PBEsol on HSE06 geometries predicts that the oxygen–sulfur complex (O_P–S_P) in zinc-blende indium phosphide (spin-1/2 center with charge +1, near-Cs symmetry) (remark: this charge is never the stable one) has a total spin-up minus spin-down population of the In atoms of 0.44 electrons, a total spin-up minus spin-down population of the O atoms of 0.10 electrons, a total spin-up minus spin-down population of the P atoms of 0.43 electrons and a total spin-up minus spin-down population of the S atoms of 0.03 electrons.
PBEsol on HSE06 geometries gives In on Sn's site next to N on O's site in rutile SnO2 in P42/mnm (charge +3, spin 1/2, about C1 symmetry) a total spin-up minus spin-down population of the In atoms of 0.02 electrons, a total spin-up minus spin-down population of the N atoms of 0.53 electrons, a total spin-up minus spin-down population of the O atoms of 0.41 electrons and a total spin-up minus spin-down population of the Sn atoms of 0.03 electrons.